Compound & System & Method & Remark & Result \\
\hline
clean Ni-terminated NiAl(100) surface (CsCl-type structure) & minimal surface repeat unit & r²SCAN + Boltzmann transport & this method missed its lab check on pure metals & diffuseness 1 - p of electron scattering (share of drift momentum lost, 0 if specular) 0.083; added resistivity times thickness per surface of a thick film 0.94 μΩ cm nm; diffuseness 1 - p of electron scattering (share of drift momentum lost, 0 if specular) (before relaxation) 0.121; added resistivity times thickness per surface of a thick film (if it were fully diffuse) 11.37 μΩ cm nm \\
clean, atomically flat fcc Rh(221) & minimal surface repeat unit & r²SCAN + Boltzmann transport & this method missed its lab check & diffuseness 1 - p of electron scattering (share of drift momentum lost, 0 if specular) 0.817; added resistivity times thickness per surface of a thick film (averaged over current directions) 4.51 μΩ cm nm; added resistivity times thickness per surface of a thick film (current along [1-10]) 3.58 μΩ cm nm; added resistivity times thickness per surface of a thick film (current along [11-4]) 5.44 μΩ cm nm; diffuseness 1 - p of electron scattering (share of drift momentum lost, 0 if specular) (before relaxation) 0.786; added resistivity times thickness per surface of a thick film (if it were fully diffuse) 5.52 μΩ cm nm \\